ferroelectric lithium metatantalate in R3c, no. 161, La-on-Li substitution, each chemical potential set to the energy per atom of the pure element | HSE06 (remark: a hybrid suits this metal reservoir poorly; not checked against measurements) | defect formation enthalpy with the Fermi energy at midgap: -3.46 eV | defect charge state q (E$_F$ at midgap): 2 e | defect formation energy at the valence band maximum (q = +2): -8.95 eV
Si2ON2 in Cmc21, Ru on Si's site, with the pure elements as reservoirs | rev-vdW-DF2 with HSE06 band edges (remark: not converged with the cell's size; not checked against measurements) | defect formation enthalpy with the Fermi energy at midgap: 6.90 eV | defect charge state q (E$_F$ at midgap): 0.00 e
CuAu-ordered GaAlAs2 in P-4m2, interstitial Cr, an ordered alloy, with the pure elements as reservoirs | r²SCAN with HSE06 band edges (remark: a lower state may be missing; not checked against measurements) | defect formation enthalpy with the Fermi energy at midgap: 1.82 eV | defect charge state q (E$_F$ at midgap): 1 e
zinc-blende AlP in F-43m, N on P's site, with the pure elements as reservoirs | HSE06 (remark: not checked against measurements) | defect formation enthalpy with the Fermi energy at midgap: 0.28 eV | defect charge state q (E$_F$ at midgap): 0.00 e | defect formation energy at the valence band maximum (q = 0): 0.28 eV
red copper oxide in Pn$\bar{3}$m, no. 224, Bi-on-Cu substitution, each chemical potential set to the energy per atom of the pure element | HSE06 (remark: not checked against measurements) | defect formation enthalpy with the Fermi energy at midgap: 1.86 eV | defect charge state q (E$_F$ at midgap): 0.00 e | defect formation energy at the valence band maximum (q = +2): 1.04 eV | defect formation energy at the valence band maximum (q = +1): 1.17 eV | defect formation energy at the valence band maximum (q = 0): 1.86 eV | defect formation energy at the valence band maximum (q = -1): 3.78 eV
monoclinic HfO2 in P21/c, Ni on Hf's site, with the pure elements as reservoirs | r²SCAN with HSE06 band edges (remark: not checked against measurements) | defect formation enthalpy with the Fermi energy at midgap: 8.40 eV | defect charge state q (E$_F$ at midgap): -2 e
cubic zinc telluride, La-on-Zn substitution, each chemical potential set to the energy per atom of the pure element | rev-vdW-DF2 with HSE06 band edges (remark: not checked against measurements) | defect formation enthalpy with the Fermi energy at midgap: -0.69 eV | defect charge state q (E$_F$ at midgap): 1 e
molybdenite (moly disulfide) in P6$_3$/mmc, no. 194, Bi-on-Mo substitution, each chemical potential set to the energy per atom of the pure element | rev-vdW-DF2 with HSE06 band edges (remark: not checked against measurements) | defect formation enthalpy with the Fermi energy at midgap: 6.21 eV | defect charge state q (E$_F$ at midgap): -1 e
zinc-blende GaP in F-43m, interstitial Ta, with the pure elements as reservoirs | rev-vdW-DF2 with HSE06 band edges (remark: a lower state may be missing; not checked against measurements) | defect formation enthalpy with the Fermi energy at midgap: 4.30 eV | defect charge state q (E$_F$ at midgap): 1 e
rhombohedral barium metatitanate, B-on-Ba substitution, each chemical potential set to the energy per atom of the pure element | HSE06 (remark: not checked against measurements) | defect formation enthalpy with the Fermi energy at midgap: 2.71 eV | defect charge state q (E$_F$ at midgap): 1 e | defect formation energy at the valence band maximum (q = +1): 0.56 eV
2H-molybdenum(IV) telluride, P-on-Te substitution, each chemical potential set to the energy per atom of the pure element | HSE06 (remark: not checked against measurements) | defect formation enthalpy with the Fermi energy at midgap: 0.45 eV | defect charge state q (E$_F$ at midgap): -1 e | defect formation energy at the valence band maximum (q = 0): 0.62 eV | defect formation energy at the valence band maximum (q = -1): 1.06 eV
alpha-diarsenic tritelluride in C2/m, no. 12, Y-on-As substitution, 4i lattice site bonded to 3 Te, mean bond length 2.67 Å, formation energies referenced to the elements in their standard phases | rev-vdW-DF2 with HSE06 band edges (remark: a lower state may be missing; not checked against measurements) | defect formation enthalpy with the Fermi energy at midgap: -3.12 eV | defect charge state q (E$_F$ at midgap): 0.00 e
zinc-blende GeSi, P-on-Ge substitution, each chemical potential set to the energy per atom of the pure element | HSE06 (remark: not checked against measurements) | defect formation enthalpy with the Fermi energy at midgap: 0.21 eV | defect charge state q (E$_F$ at midgap): 1 e | defect formation energy at the valence band maximum (q = +1): -0.34 eV
monoclinic As2Se3 in P21/c, interstitial Ta, in the growth that favours it most, with chemical potentials relative to the elements of -2.36 eV for Ta | r²SCAN+rVV10 with HSE06 band edges (remark: a lower state may be missing; not checked against measurements) | defect formation enthalpy with the Fermi energy at midgap: 2.68 eV
beta-moly disilicide, interstitial Ti, each chemical potential set to the energy per atom of the pure element | r²SCAN with HSE06 band edges (remark: an unsure finite-size correction; a lower state may be missing; not checked against measurements) | defect formation enthalpy with the Fermi energy at midgap: 7.07 eV | defect charge state q (E$_F$ at midgap): 0.00 e
Al$_7$N$_8$Sc in Cm, no. 8, Re-on-Sc substitution, ordered structure, atoms exchanged with the bulk elements | HSE06 (remark: a hybrid suits this metal reservoir poorly; not checked against measurements) | defect formation enthalpy with the Fermi energy at midgap: 6.10 eV | defect charge state q (E$_F$ at midgap): 1 e | defect formation energy at the valence band maximum (q = +4): -0.50 eV | defect formation energy at the valence band maximum (q = +3): -0.13 eV | defect formation energy at the valence band maximum (q = +2): 0.81 eV | defect formation energy at the valence band maximum (q = +1): 3.41 eV
AsIn$_4$P$_3$ in P$\bar{4}$3m, no. 215, S-on-P substitution, ordered structure, atoms exchanged with the bulk elements | r²SCAN+rVV10 with HSE06 band edges (remark: not checked against measurements) | defect formation enthalpy with the Fermi energy at midgap: -0.81 eV | defect charge state q (E$_F$ at midgap): 1 e
magnesium aluminium oxide spinel in Fd$\bar{3}$m, no. 227, interstitial Na, each chemical potential set to the energy per atom of the pure element | rev-vdW-DF2 with HSE06 band edges (remark: a lower state may be missing; not checked against measurements) | defect formation enthalpy with the Fermi energy at midgap: 2.44 eV | defect charge state q (E$_F$ at midgap): 1 e
α-diantimony tritelluride, B-on-Te substitution, Wyckoff position 6c, 3-fold coordinated by Sb, mean distance 3.00 Å, elemental reservoirs | r²SCAN+rVV10 with HSE06 band edges (remark: an unsure finite-size correction; not checked against measurements) | defect formation enthalpy with the Fermi energy at midgap: 2.93 eV | defect charge state q (E$_F$ at midgap): -2 e
hexagonal cadmium monosulfide, interstitial Mg, each chemical potential set to the energy per atom of the pure element | r²SCAN+rVV10 with HSE06 band edges (remark: a lower state may be missing; not checked against measurements) | defect formation enthalpy with the Fermi energy at midgap: -1.07 eV | defect charge state q (E$_F$ at midgap): 2 e
elemental silicon-I, Ti on a lattice site, each chemical potential set to the energy per atom of the pure element | HSE06 (remark: a hybrid suits this metal reservoir poorly; not checked against measurements) | defect formation enthalpy with the Fermi energy at midgap: 2.14 eV | defect charge state q (E$_F$ at midgap): 0.00 e | defect formation energy at the valence band maximum (q = 0): 2.14 eV
wurtzite gallium mononitride, Na-on-Ga substitution, each chemical potential set to the energy per atom of the pure element | HSE06 (remark: not checked against measurements) | defect formation enthalpy with the Fermi energy at midgap: 4.62 eV | defect charge state q (E$_F$ at midgap): -2 e | defect formation energy at the valence band maximum (q = +1): 5.25 eV | defect formation energy at the valence band maximum (q = 0): 5.82 eV | defect formation energy at the valence band maximum (q = -1): 6.66 eV | defect formation energy at the valence band maximum (q = -2): 7.83 eV
3C-carborundum, O-on-C substitution, each chemical potential set to the energy per atom of the pure element | r²SCAN with HSE06 band edges (remark: not checked against measurements) | defect formation enthalpy with the Fermi energy at midgap: -2.35 eV | defect charge state q (E$_F$ at midgap): 2 e
wurtzite cadmium(II) selenide, Fe-on-Cd substitution, each chemical potential set to the energy per atom of the pure element | rev-vdW-DF2 with HSE06 band edges (remark: not checked against measurements) | defect formation enthalpy with the Fermi energy at midgap: 1.14 eV | defect charge state q (E$_F$ at midgap): 1 e